Ti₆PtGe₂ (101̄0) surface [#189], 18.6 Å thick film
functional: DFT (LDA)
remark: doubtful: it includes the strain energy of another functional's geometry
surface energy: 2.50 J/m^2

Ti₆Ru₅Ir (001) surface [#71], 12.9 Å thick film
functional: r2SCAN+SOC
remark: doubtful: it includes the strain energy of another functional's geometry
surface energy: 2.70 J/m^2

La₅Ag₄Cu (110) surface [#123], 10.4 Å thick film
functional: HISS
remark: doubtful: it includes the strain energy of another functional's geometry
surface energy: 0.80 J/m^2

Y₂CuGa (110) surface [#123], 9.7 Å thick film
functional: DFT-PBEsol
surface energy: 1.16 J/m^2

Fe5Al2 [R-3m], (10-11) surface, 10.2 Å film
functional: DFT (LDA)
remark: doubtful: it includes the strain energy of another functional's geometry
surface energy: 3.17 J/m^2

Mg₆InGa₅ (010) surface [#12], 19.3 Å thick film
functional: DFT-HSE06
remark: doubtful: it includes the strain energy of another functional's geometry
surface energy: 0.73 J/m^2

ZrMo₂SiC₄ (112̄0) surface [#156], 8.5 Å thick film
functional: HISS+SOC
remark: doubtful: it includes the strain energy of another functional's geometry
surface energy: 2.14 J/m^2

HfCrFeAl (110) surface [#216], 4.3 Å thick film
functional: DFT-r2SCAN
remark: doubtful
surface energy: 2.09 J/m^2